Calculated properties

The reaction Si-H + H2S → Si-SH + H2 of one molecule with one Si-H bond in amorphous H₁₂Si₁₀₈ (a-Si:H, 10 at.% H) (at one 1.5 Å bond picked for a low product, with the attacked Si bonded to 1 H and 3 Si, and the leaving H to 1 Si, in the product) was studied in r2SCAN+rVV10 (remark: a learned potential made the glass), where its Si(attacked)–S(molecule) distance equals 2.16 Å.